Calculated properties

compound & symmetry & case & functional & remark & result \\
\hline
ordered Cd$_{0.5}$Zn$_{0.5}$Se$_{0.5}$Te$_{0.5}$ & P3m1 & - & HSE & - & lowest optical phonon frequency at Γ (imaginary shown as negative) 26.39 1/cm \\
Sc$_{2}$MnAuC & P4/mmm & - & HSE & not the ground state & lowest optical phonon frequency at Γ (imaginary shown as negative) 80.50 1/cm \\
ZnIn2SnN4 & I-42m & - & SOGGA & - & lowest optical phonon frequency at Γ (imaginary shown as negative) 123.3 1/cm \\
ordered Al$_{0.6}$Ga$_{0.4}$P$_{0.2}$As$_{0.8}$ & Imm2 & - & N12 & - & lowest optical phonon frequency at Γ (imaginary shown as negative) 59.05 1/cm \\
L21 MnNi$_{2}$Al & - & - & MACE-MPA-0 (machine-learned potential) & - & lowest optical phonon frequency at Γ (imaginary shown as negative) 180.8 1/cm \\
SrBaO4 & C2 & on the lattice of SrCaO4 & r²SCAN & - & lowest optical phonon frequency at Γ (imaginary shown as negative) 35.33 1/cm; mean clamped-ion dielectric constant 3.507; orientationally averaged refractive index in the long-wavelength limit 1.873 \\
RhPt$_{2}$Zn & P4/mmm & - & optB88-vdW & - & lowest optical phonon frequency at Γ (imaginary shown as negative) 113.1 1/cm \\
LuMoN$_{3}$ & Ama2 & - & GGA-PBEsol & - & lowest optical phonon frequency at Γ (imaginary shown as negative) 72.39 1/cm; mean clamped-ion dielectric constant 9.039; orientationally averaged refractive index in the long-wavelength limit 3.006 \\